First-principles data

Within r2SCAN, triclinic In$_2$CuSe$_3$Cl [P1] is found to have an a of 5.705 Å, a b lattice parameter of 5.902 Å and a c lattice constant of 7.024 Å.